Calculated properties

optB88-vdW run on Ca2Pd3Si [R-3m], ε_biax = +1% in the (11-20) plane finished: density of states within about 0.2 eV of the Fermi level = 0.334 states/eV per atom, energy relative to the unstrained cell = 2.068 meV/atom, mean in-plane stress, positive in tension = 1.802 GPa
r2SCAN run on Ti3SnC [Pm-3m] finished: density of states within about 0.2 eV of the Fermi level = 1.120 states/eV per atom, shear modulus (Hill average) = 21.05 GPa, Young's modulus (Hill average) = 60.48 GPa, elastic constant C11 = 175.4 GPa, elastic constant C12 = 149.8 GPa, elastic constant C44 = 29.44 GPa
HISS run on Ti6O [P-31m], under uniaxial strain of -2% in the [11-20] direction finished: density of states within about 0.2 eV of the Fermi level = 0.444 states/eV per atom, energy relative to the unstrained cell = 4.031 meV/atom, uniaxial stress, positive in tension = -4.332 GPa
r2SCAN run on IrNiSb [P4/nmm] finished: volume = 15.5 Å³ per atom
LDA run on Hf2Zr2P [P-3m1] finished: volume = 20.2 Å³ per atom
AK13 run on ordered Mg0.25Hg0.25Zn0.5S [I-42m] finished: hole mass (harmonic mean over directions) = 0.679 m_e
HSE06 run on WAu5 [Cmmm] (remark: without LO-TO splitting) finished: top optical phonon = 148 cm⁻¹
HSE06 run on Ta2O5 [Cmmm], +1.8% shear strain between [100] and [010] finished: calculated band gap = 3.66 eV [measured: unstrained Ta2O5 (phase not stated): band gap = 4.0 eV]
r2SCAN+rVV10 run on CaScP [P4/nmm] finished: volume = 21.8 Å³ per atom
r2SCAN+D3(BJ) run on Au2P2TeSe3 [P1] finished: lowest optical phonon at the zone centre (negative if imaginary) = 52.14 cm⁻¹
r2SCAN run on Pd8Te [I4/mmm], under uniaxial strain of +1% in the [001] direction finished: volume = 15.6 Å³ per atom
PBEsol run on NiSnF6 [R-3], under uniaxial strain of -3% in the [0001] direction (remark: without LO-TO splitting) finished: top optical phonon = 581 cm⁻¹